DFT results

Q: What does r2SCAN give for a neutral missing Pd atom (site 1 of 3) in CuPd4Ca2As3 (space group P-4m2) (30-atom cell)?
A: The avg. 1NN radial relaxation around the defect (+ outward, − inward) is -0.088 Å and the greatest distance moved by any host atom is 0.172 Å.

Q: What does PBEsol give for a neutral Ge-on-Co antisite defect (5-fold site) in AlCo3Y2Ge4 (space group P-4m2) (30-atom cell)?
A: The avg. 1NN radial relaxation around the defect (+ outward, − inward) is 0.155 Å and the greatest distance moved by any host atom is 0.565 Å.

Task: estimate the r²SCAN+rVV10 result for a neutral missing Cl atom (site 3 of 8) in W6PCl17 (space group Imm2) (24-atom cell).
Answer: avg. 1NN radial relaxation around the defect (+ outward, − inward) 0.143 Å and greatest distance moved by any host atom 0.155 Å

Q: What does r2SCAN give for a neutral Ca vacancy in SrCaSSe (space group R3m) (28-atom cell)?
A: The avg. 1NN radial relaxation around the defect (+ outward, − inward) is 0.123 Å and the greatest distance moved by any host atom is 0.186 Å.

Task: estimate the r2SCAN result for a neutral missing Pt atom (site 1 of 3) in AgPt5 (space group P4/mmm) (24-atom cell).
Answer: avg. 1NN radial relaxation around the defect (+ outward, − inward) -0.043 Å and greatest distance moved by any host atom 0.074 Å

Task: estimate the r2SCAN result for a neutral Hf-on-Ir antisite defect in Ir2HfSc2 (space group P-3m1) (45-atom cell).
Answer: avg. 1NN radial relaxation around the defect (+ outward, − inward) 0.063 Å and greatest distance moved by any host atom 0.212 Å

Task: estimate the r2SCAN result for a neutral S-on-Sn antisite defect in SnPbS2 (space group R-3m) (32-atom cell).
Answer: avg. 1NN radial relaxation around the defect (+ outward, − inward) 0.345 Å and greatest distance moved by any host atom 0.608 Å

Task: estimate the r2SCAN result for a neutral Hf-on-Te antisite defect in Hf3Te (space group P1) (32-atom cell).
Answer: avg. 1NN radial relaxation around the defect (+ outward, − inward) -0.008 Å and greatest distance moved by any host atom 0.208 Å